Simulation summary

GGA-PBEsol predicts that Ru2Si (No. 62) ((100)-plane biaxial strain: +2%, cell clamped out of plane) has a DOS within ~0.4 eV of EF of 0.829 states/eV per atom, an E_strain of 21.02 meV/atom and a mean in-plane stress σ∥ (positive = tensile) of 12.33 GPa.
RPBE gives HfZrTi2Ir4Si4 (No. 6) ([100], [010] shear strain component = +3%) a DOS within ~0.4 eV of EF of 0.602 states/eV per atom.